Calculations on monoclinic RbTlCO₃ in C2/m with r²SCAN yield a calculated energy gap of 3.20 eV.

Calculations on KLa2CuSe4 in Cmcm with HSE06 yield a calculated energy gap of 1.79 eV.

Calculations on SrCaCr2O8 in I-4m2 with HSE06 yield a calculated energy gap of 3.79 eV.

Calculations on triclinic C₃₄H₂₄N₆O₁₀Zn₂ in P1̄ with HSE06 yield a calculated energy gap of 3.51 eV.

With HSE06, we obtain for tetragonal AgB₂O₄ in I4̄2d a calculated energy gap of 2.02 eV.

Calculations on tetragonal magnesium nickel aluminum oxide Mg₁₄NiAlO₁₆ in P4/mmm with HSE06 yield a calculated energy gap of 1.80 eV.

With HSE06, we obtain for rhombohedral NbHTe₂ in R3m a calculated energy gap of 1.52 eV.

Calculations on C20H10N4O2 in P-1 with HSE06 yield a calculated energy gap of 1.83 eV.

With r²SCAN, we obtain for orthorhombic manganese(II) sulfide in Amm2 a calculated energy gap of 1.36 eV.

With GW (G₀W₀@r²SCAN), we obtain for monoclinic barium orthosilicate in P2₁/m a calculated energy gap of 7.08 eV.

Calculations on triclinic Cs(C₂HO₄)(C₂H₂O₄)·2H₂O in P1̄ with HSE06 yield a calculated energy gap of 4.87 eV.

Calculations on Li2CuHgCl6 in P1 with HSE06 yield a calculated energy gap of 2.74 eV.

With r²SCAN+rVV10, we obtain for monoclinic TlBr₂F in C2/m a calculated energy gap of 1.87 eV.

Calculations on trigonal Nb-Fe-In compound Nb₃Fe₈In in P3m1 with HSE06 yield a calculated energy gap of 0.00 eV.

With HSE06, we obtain for monoclinic antimony(III) oxyfluoride in P2₁/c a calculated energy gap of 4.40 eV.

Calculations on monoclinic Y₆GeAs₂S₃ in C2/m with r²SCAN yield a calculated energy gap of 0.00 eV.

Calculations on orthorhombic calcium nickel hydride CaNiH₄ in Cmcm with r²SCAN yield a calculated energy gap of 0.00 eV.

Calculations on orthorhombic Ba₂NbSbO₆ in Pmmn with HSE06 yield a calculated energy gap of 3.16 eV.

With HSE06, we obtain for rhombohedral potassium actinium rhodium oxide K₂Ac₂RhO₇ in R3̄c a calculated energy gap of 1.22 eV.

Calculations on Hg2P3Cl in C2/c with HSE06 yield a calculated energy gap of 1.74 eV.

Calculations on cubic Rb₂SeBr₆ in Fm3̄m with r²SCAN+rVV10 yield a calculated energy gap of 1.83 eV.

With HSE06, we obtain for Ac2PuTe3 in Immm a calculated energy gap of 0.00 eV.

With r²SCAN, we obtain for rhombohedral calcium nickel platinum carbide Ca₃Ni₆PtC₂ in R3̄m a calculated energy gap of 0.00 eV.

With HSE06, we obtain for K4NaCu3F12 in Im-3m a calculated energy gap of 1.15 eV.